{"formula": "orthorhombic NbPt", "sg": "Pmma", "xc": "r2SCAN+D3(BJ)", "V/N [Å³/atom]": 16.0}
{"formula": "rhombohedral Sr3In4O9", "sg": "R3", "xc": "GGA-PBEsol", "enthalpy of formation [eV per atom]": -2.10}
{"formula": "hexagonal Ni2SnSb", "sg": "P-6m2", "case": "+2.4% isotropic strain within the (0001) plane", "xc": "GGA-PBEsol", "electron-phonon resistivity at 300 K [micro-ohm cm]": 7.4}
{"formula": "ZnGa2PbN4", "sg": "Pmm2", "xc": "PET-OMat-S (machine-learned potential)", "V/N [Å³/atom]": 13.4}